Calculated properties

compound; symmetry; functional; G [GPa]; E [GPa]
SrY6ThON7; P4/mmm; r²SCAN+rVV10; 109; 266
BaAlON; Cmce; r²SCAN+rVV10; 34; 90
CaPbScTaO6; R3; r²SCAN; 74; 190
SrLaScIrSiO3; P4/nmm; r²SCAN; 78; 195